Calculated properties

Pb2Sn2HgS5 [#8], Cm atomic arrangement with 62% mixed pairs by HSE06 (remark: doubtful: it includes the strain energy of another functional's geometry) -> energy measured from that of the Cm ordering with an unlike-pair fraction of 14% -3.681 meV/atom